DFT results

compound; space group; system; theory; compression modulus [GPa]
Rb2GeH5F; I4mm; on the lattice of Rb2SiH5F; HSE; 19
Re3Ir; Pm-3m; -; BEEF-vdW; 364
Nb3Ru4Ni; I4/mmm; -; PET-OMat-S (machine-learned potential); 222
FeCoO4; Imm2; -; MACE-MPA-0 (machine-learned potential); 116